Na3SbS4 [I-43m], electrons by r2SCAN with spin–orbit coupling → Seebeck coefficient at 300 K (doping 1e+18 per cm³) -503 μV/K, Seebeck coefficient at 300 K (doping 1e+19 per cm³) -309 μV/K, Seebeck coefficient at 300 K (doping 1e+20 per cm³) -146 μV/K, Seebeck coefficient at 300 K (doping 1e+21 per cm³) -77 μV/K